Calculations on Ag2ReI2Cl4 (I4/mmm) with r2SCAN+rVV10 yield a ρ of 5.44 g/cm3, an energy relative to the most stable decomposition products of 170 meV per atom, an E_coh per atom of 2.96 eV per atom and a DOS(EF) of 0.35 per eV per atom.
Calculations on AuW2S4Br (Pmc21) with r2SCAN+rVV10 yield a G of 22 GPa and a modulus of elasticity of 56 GPa.
With DFT (r2SCAN), we obtain for BeSO4 (Pc) an E_f of -1.98 eV per atom. In the lab, BeSO4 (α, I-4) shows a formation enthalpy of -288.05 kcal/mol, or -2.0818 eV/atom (298 K).
With DFT (r2SCAN), we obtain for Sr3BN3 (P4/mmm) an atomic volume of 17.5 A^3/atom.
Calculations on TlMn2ScSe4 (P-3m1) with DFT (r2SCAN) yield a net magnetization after relaxing the spin orientations of 0.00 T and a m_net per magnetic atom (spins free to rotate) of 0.00 μ_B.
With DFT-PBE, we obtain for MnHg2 (P6/mmm) an atomic volume of 20.7 A^3/atom.
Calculations on Rb2SbBrCl4 (P1) with r2SCAN+rVV10 yield an atomic volume of 31.6 A^3/atom.
With DFT (r2SCAN), we obtain for V2SBr4 (C2/c) (bands: r2scan) a frontier d-band width W of 1.16 eV, a maximum hopping amplitude t_max of the frontier d bands of 0.182 eV, a dimensionality of the network of ions linked by large transfer integrals of 3 and an energy spread of the frontier d-orbital levels of 0.15 eV.
Calculations on TlYSe2 (P63/mmc) with hybrid DFT (HSE06) yield a calculated band gap of 1.74 eV.
Calculations on VFeP (Pnma) with DFT-PBE yield a ρ of 6.67 g/cm3, an energy relative to the most stable decomposition products of -181 meV per atom, an E_coh per atom of 5.42 eV per atom and a DOS(EF) of 0.42 per eV per atom.
With DFT (r2SCAN), we obtain for Ru2TiIn (Fm-3m) a G of 83 GPa and a modulus of elasticity of 219 GPa.
Calculations on LiTlCd2O4 (Cm) with DFT (r2SCAN) yield an E_f of -1.19 eV per atom.
Calculations on Ni2O(SO4) (I41/amd) with r2SCAN+U yield a largest altermagnetic splitting between spin-up and spin-down bands of 0.54 eV, a mean altermagnetic band splitting of 0.116 eV and an energy of the lowest non-altermagnetic order relative to the lowest altermagnetic order of 0.6 meV per magnetic atom.
Calculations on Sr2MnFeO6 (C2/m) with DFT (r2SCAN) yield a total magnetic moment per atom of 0.00 μB per atom.
Calculations on YbPSO7 (P1) with DFT (r2SCAN) (remark: the magnetic order is undecided) yield a total magnetic moment per atom of 0.10 μB per atom.
Calculations on La2GeCl2 (P-3m1) with r2SCAN+rVV10 yield an E_f of -2.02 eV per atom.
With hybrid DFT (HSE06), we obtain for KSiBO4 (P63) a total magnetic moment per atom of 0.00 μB per atom.
With r2SCAN+rVV10, we obtain for manganous bromide (P-3m1) a maximum magnetic moment on an individual atom of 4.47 μ_B, a net magnetization of 0.38 T and an E(lowest non-FM order) − E(FM) of -40 meV per magnetic atom. Experimentally, MnBr2 (CdI2 type, P-3m1) has an ordered moment of 5 μB (for Mn).
Calculations on calcium zirconium sulfide (R3c) with r2SCAN+D3 yield an E_f of -2.02 eV per atom.
Calculations on Rh13Cu2 (I4/mmm) with DFT (r2SCAN) yield a ρ of 12.05 g/cm3, an energy relative to the most stable decomposition products of 9 meV per atom, an E_coh per atom of 5.21 eV per atom and a DOS(EF) of 1.10 per eV per atom.
Calculations on Mn3Ru (P4/mmm) with DFT (r2SCAN) yield a maximum magnetic moment on an individual atom of 3.69 μ_B, a net magnetization of 0.86 T, a magnitude of the spin polarization at the Fermi level of 39 % and an E(lowest non-FM order) − E(FM) of -446 meV per magnetic atom.
With DFT (r2SCAN), we obtain for FeCoB (P4/mbm) an atomic volume of 8.9 A^3/atom.
Calculations on PbAl2O4 (P63) with DFT-PBE yield a total magnetic moment per atom of 0.00 μB per atom.
With DFT (r2SCAN), we obtain for BaPdSb (Pnma) (spin polarisation off) a G of 24 GPa and a modulus of elasticity of 61 GPa.
Calculations on Cs3CuAu2Sb2 (C2/m) with hybrid DFT (HSE06) yield a calculated band gap of 1.78 eV.
With r2SCAN+rVV10, we obtain for Cs2Nb3O5Cl7 (C2/c) an atomic volume of 23.4 A^3/atom.
Calculations on GaCrSbO6 (P42nm) with r2SCAN+U yield an E_f of -1.93 eV per atom.
With DFT (r2SCAN), we obtain for CsMn4As3 (P4/mmm) a maximum magnetic moment on an individual atom of 3.99 μ_B, a net magnetization of 0.00 T and an E(lowest non-FM order) − E(FM) of -387 meV per magnetic atom.
Calculations on Rb5Pb6O9 (C2/m) with DFT (r2SCAN) yield an atomic volume of 25.9 A^3/atom.
Calculations on NiBe7C2 (I4/mmm) with DFT (r2SCAN) yield a ρ of 3.28 g/cm3, an energy relative to the most stable decomposition products of 47 meV per atom, an E_coh per atom of 4.89 eV per atom and a DOS(EF) of 0.16 per eV per atom.
Calculations on lutetium triiodide (P63/mmc) with HSE06+D3 yield a total magnetic moment per atom of 0.00 μB per atom.
Calculations on MgNi(CN2)2 (Pnnm) with r2SCAN+rVV10 yield a calculated minimum vertical gap between the valence and conduction bands of 2.08 eV.